Computed values

baddeleyite (ZrO2), N_O–Si_Zr pair, C1-symmetric defect at the 3-fold O site, q = +3 by RPBE at r²SCAN's lattice -> mean N–O distance (defect N to 2 O neighbours) 1.439 Å, mean Si–O distance (defect Si to 3 O neighbours) 1.754 Å
InGaZnO4 (P2/m, no. 10), N_O–V_In pair, row-ordered Ga/Zn, charge state +4, C1 symmetry by RPBE at r²SCAN's lattice (remark: the structure may be metastable in r2SCAN) -> mean N–O distance (defect N to 2 O neighbours) 1.244 Å
monoclinic HfO2, N_O–Si_Hf pair, C1-symmetric defect at the 3-fold O site, q = +3 by HSE06 at r²SCAN's lattice -> mean N–O distance (defect N to 2 O neighbours) 1.414 Å, mean Si–O distance (defect Si to 3 O neighbours) 1.738 Å